Crystal; System; Theory; Remark; A_iso(¹⁷⁷Hf) [MHz]; Dipolar ¹⁷⁷Hf hyperfine coupling constant T (A∥ = a_iso + 2T) [MHz]
monoclinic hafnia; Ru interstitial, charge +2, spin 1, about Ci symmetry, nucleus: Hf with 7 O at 2.04 to 2.21 Å, 2.97 Å from the atom with the most spin, mean of 2 alike; PBEsol on HSE06 geometries; "hardly checked against measurements for such a metal; the ground state is unsure; the isotropic part lacks core polarization"; 4.87; -0.21